Computed values

When Zr on La's site next to a vacancy of O in hexagonal La2O3 (space group P-3m1) (charge -2, spin 3/2, on the O site with 4 La at a mean 2.39 Å, about C3v symmetry, nucleus: O with 4 La at 2.34 to 2.49 Å, 5.9 Å from the atom with the most spin) is calculated with HSE06 hybrid DFT, the net p spin on the atom (in its PAW sphere) is 0.003 electrons.
When the complex formed by C replacing O and Zr replacing Hf in monoclinic hafnia (charge +1, spin 1/2, on the O site with 3 Hf at a mean 2.08 Å, about C1 symmetry, nucleus: O with 3 Hf at 2.04 to 2.10 Å, 2.75 Å from the atom with the most spin) is calculated with HSE06 hybrid DFT, the net p spin on the atom (in its PAW sphere) is 0.021 electrons.
When the complex formed by Ca replacing Al and Zn replacing Al in α-aluminum oxide (charge -1, spin 1/2, about C1 symmetry, nucleus: O with 4 Al at 1.85 to 1.98 Å, 2.58 Å from the atom with the most spin) is calculated with HSE06 hybrid DFT, the net p spin on the atom (in its PAW sphere) is 0.023 electrons.
We ran HSE06 hybrid DFT on B on Mg's site next to Li on Mg's site in MgO (space group Fm-3m) (charge -1, spin 1/2, about Cs symmetry, nucleus: O with 1 B at 1.51 Å, 4 Mg at 2.07 to 2.33 Å and 1 Li at 2.13 Å, 1.51 Å from the atom with the most spin, mean of 2 alike) and found that its net p spin on the atom (in its PAW sphere) is 0.024 electrons.
When the complex formed by C replacing O and C replacing O in monoclinic zirconium dioxide (charge +1, spin 1/2, on the O site with 3 Zr at a mean 2.09 Å and the O site with 3 Zr at a mean 2.09 Å, about C1 symmetry, nucleus: O with 4 Zr at 2.12 to 2.31 Å, 3.69 Å from the atom with the most spin) is calculated with HSE06 hybrid DFT, the net p spin on the atom (in its PAW sphere) is 0.007 electrons.
When the complex formed by C replacing N and C replacing N in h-boron nitride (space group No. 194) (at the measured lattice, charge +1, spin 1/2, about C2v symmetry, nucleus: N with 3 B at 1.44 Å, 2.59 Å from the atom with the most spin) is calculated with HSE06 hybrid DFT, the net p spin on the atom (in its PAW sphere) is 0.071 electrons.
When Pt replacing Sn in cassiterite (tin dioxide) (charge +1, spin 1/2, about D2h symmetry, nucleus: O with 1 Pt at 2.00 Å and 2 Sn at 2.08 to 2.11 Å, 2.0 Å from the atom with the most spin, mean of 4 alike) is calculated with HSE06 hybrid DFT, the net p spin on the atom (in its PAW sphere) is 0.022 electrons.